Simulation summary

According to hybrid DFT (HSE06), A-lanthanum oxide (-1.6% biaxial strain in the (0001) plane) has a calculated direct band gap of 5.403 eV. Measurements on La2O3 (C-form, Ia-3) find an optical gap of 5.6 eV (film, onset of strong absorption, UV absorption edge).
According to DFT (PBEsol), rhombohedral Li2TaNbO6 (space group R-3, No. 148) (+2% uniaxial strain along [1-100]) has a calculated direct band gap of 2.905 eV.
According to hybrid DFT (HSE06), rhombohedral ScLu2AlO6 (space group R3, No. 146) has a calculated direct band gap of 6.465 eV.
According to HSE06@PBE, trigonal InGaAl2N4 (space group P3m1, No. 156) (+2% biaxial strain in the (11-20) plane, other dimensions held) has a calculated direct band gap of 1.857 eV.
At the hybrid DFT (HSE06) level, orthorhombic ZrTi3O8 (space group C222, No. 21) (+3% biaxial strain in the (010) plane) shows a calculated direct band gap of 3.417 eV.
At the PBEsol0 level, Na2Au2TeSe (space group P4mm) (at 0.5 GPa) (remark: doubtful: the k-mesh, or the interpolation on it, may be too coarse) shows a calculated direct band gap of 0.683 eV.
At the DFT (PBEsol) level, tetragonal Ba2SnTiO6 (space group P4/mmm, No. 123) shows a calculated direct band gap of 2.023 eV.
At the WC level, rhombohedral hafnium titanate (HfTiO4) (space group R-3m, No. 166) shows a calculated direct band gap of 1.832 eV.